DFT results

At the DFT-r2SCAN level, hexagonal BaPb₂Br₃I₃ [P6̄, hexagonal] (remark: doubtful: the cell and its end members may not have kept one structure) shows an enthalpy of mixing ΔH_mix from the P6̄2m end members BaBrI and PbBrI of 8.897 meV per atom.